DFT results

| Crystal | Symmetry | Case | Functional | Remark | Surface energy γ [J m-2] |
|---|---|---|---|---|---|
| Sc4Pd2AgIn | R-3m | (10-10) surface, 4.1 Å film | HSE06 hybrid DFT | doubtful: it includes the strain energy of another functional's geometry | 1.32 |